DFT results

Au diffusion along the Σ5 (310)[001] symmetric tilt grain boundary in fcc Rh by r2SCAN (remark: this method missed its lab check; may depend on the cell's width) => Em of the Au interstitial/interstitialcy along [001] 0.93 eV, Em of the Au interstitial/interstitialcy along [1-30] 1.07 eV